HfC in No. 225, Si at the Hf position, chemical-potential range limited by precipitation of the pure elements or by vacancies forming spontaneously, without other compounds as competing phases by PBEsol on r2SCAN geometries (remark: not checked against measurements) → heat of solution of bulk silicon at the Hf-rich limit 4.61 eV, heat of solution of bulk silicon at the C-rich limit 3.39 eV
W2C in No. 162, interstitial Sb by r2SCAN (remark: not checked against measurements; a lower, disordered structure isn't counted) → dissolution energy of Sb, referenced to bulk Sb 8.54 eV
added Mo atom in a-Y2O3, q = +3 e, Fermi level in mid-gap, arithmetic mean over the global-minimum sites of the cells by DD-PBE0 on r2SCAN geometries (remark: not checked against measurements; a learned potential made the glass; the glass settled further in some cells) → solution energy relative to a free molybdenum atom -5.38 eV
added Na atom in a-Ru70Ta30, relaxed from the largest voids, site-averaged by RPBE on r2SCAN geometries (remark: not checked against measurements; a learned potential made the glass) → dissolution energy relative to bulk Na 2.73 eV
added W atom in a-SiO2, q = 0, average of the lowest-energy sites of the cells by HSE06 on r2SCAN geometries (remark: not checked against measurements; a learned potential made the glass) → solution energy relative to a free tungsten atom -1.88 eV
WSi2 in No. 139, Ga at the Si position, chemical-potential range limited by precipitation of the pure elements or by vacancies forming spontaneously, without other compounds as competing phases by RPBE on r2SCAN geometries (remark: not checked against measurements; may not be converged with the cell's size) → heat of solution of bulk gallium at the W-rich limit 0.02 eV, heat of solution of bulk gallium at the Si-rich limit 0.48 eV
added Co atom in a-GeS2, q = 0, average of the lowest-energy sites of the cells by DD-PBE0 on r2SCAN geometries (remark: not checked against measurements; a learned potential made the glass; the guest binds to a flaw of the glass in some cells) → solution energy relative to a free cobalt atom -4.33 eV
NbSi2 in No. 180, Ge at the Si position by RPBE on r2SCAN geometries (remark: not checked against measurements) → defect formation energy of dissolved Ge, chemical potentials fixed by bulk Ge and bulk Si 0.44 eV